{"formula": "tetragonal IrPd3Zn4", "sg": "P4/mmm, No. 123", "xc": "r²SCAN", "atomic volume [A^3/atom]": 13.8}
{"formula": "rhombohedral CuCNTe", "sg": "R3m, No. 160", "xc": "GGA-PBEsol", "c13 [GPa]": 24.88, "c33 [GPa]": 157.8, "c44 [GPa]": 7.47, "ν (Hill average)": 0.350, "v_L (polycrystal) [km s⁻¹]": 3.937, "polycrystalline transverse sound velocity [km s⁻¹]": 1.891}
{"formula": "rhombohedral MnAuF6", "sg": "R-3, No. 148", "xc": "r²SCAN+rVV10", "total magnetic moment per atom [Bohr magnetons per atom]": 0.25}
{"formula": "rhombohedral PdSnF6", "sg": "R-3, No. 148", "xc": "PET-MAD-S 1.6 (machine-learned potential)", "remark": "without LO-TO splitting", "top zone-centre optical mode [1/cm]": 528}
{"formula": "rhombohedral NaSbTe2", "sg": "R-3m, No. 166", "xc": "GGA-PBEsol", "remark": "without LO-TO splitting", "top zone-centre optical mode [1/cm]": 164}
{"formula": "Cu2InAlS4", "sg": "I-42m", "case": "-1.5% uniaxial strain along [001]", "xc": "GGA-PBEsol", "remark": "without LO-TO splitting", "top zone-centre optical mode [1/cm]": 448}
{"formula": "Cs4Zn2SnSi", "sg": "Amm2", "xc": "HSE06", "mean Sn–neighbor distance (2 nearest neighbors) [Å]": 2.621}
{"formula": "triclinic NaSnAlF6", "sg": "P1, No. 1", "xc": "DD-r²SCANH", "calculated band gap [eV]": 8.02}
{"formula": "monoclinic Rb5HBr3F", "sg": "Cm, No. 8", "case": "constrained to the Cs5HBr3F lattice", "xc": "GGA-PBEsol", "frequency of the lowest Γ-point optical mode (negative values denote imaginary frequencies) [1/cm]": -65.26, "average electronic part of the relative permittivity": 2.419, "zero-frequency electronic refractive index (directional average)": 1.555}
{"formula": "tetragonal LiAuAl2S4", "sg": "I-4, No. 82", "xc": "HSE06", "calculated direct gap E_g,dir [eV]": 3.378}
{"formula": "hexagonal Ti2AlN", "sg": "P63/mmc, No. 194", "case": "shear strain of +2.25% between the [0001] and [11-20] directions", "xc": "PET-OMAD-S (machine-learned potential)", "energy difference ΔE with respect to the unstrained lattice [meV per atom]": 2.148, "shear stress [GPa]": 2.397}
{"formula": "tetragonal CaZn2SSe2", "sg": "I-4m2, No. 119", "xc": "PET-OMAD-S (machine-learned potential)", "remark": "doubtful: the cell is unstable against strain in DFT", "c11 [GPa]": 83.87, "c12 [GPa]": 25.72, "c13 [GPa]": 46.85, "c33 [GPa]": 79.56, "c44 [GPa]": -79.33}
{"formula": "cubic GaAl3Sb4", "sg": "P-43m, No. 215", "xc": "HSE06", "calculated band gap [eV]": 1.08}
{"formula": "tetragonal NiAgCu2", "sg": "I-4m2, No. 119", "xc": "MACE-MPA-0 (machine-learned potential)", "atomic volume [A^3/atom]": 13.2}
{"formula": "orthorhombic TaMoAs2", "sg": "Imm2, No. 44", "case": "+2% isotropic strain within the (100) plane", "xc": "HSE06", "calculated band gap [eV]": 0.00}
{"formula": "Y2C electride", "sg": "R-3m, No. 166", "xc": "r²SCAN+D3(BJ)-ATM", "calculated band gap [eV]": 0.00, "measured": "band gap 0 eV (metallic, no gap)"}